First-principles data

When V_O + N near the interface of a-SiO2 on a-InGaZnO4 (z = 1.3 Å into amorphous InGaZnO4, with z = 0 at interface 1) is calculated with DFT-HSE06 (remark: one site in one model; shallow levels aren't counted; the passivant doesn't stay bonded at the defect; includes a wider rearrangement of the stack), the stable charge with the Fermi level at the VBM of amorphous InGaZnO4 is 4 e and the stable charge with the Fermi level at the CBM of amorphous InGaZnO4 is -1 e.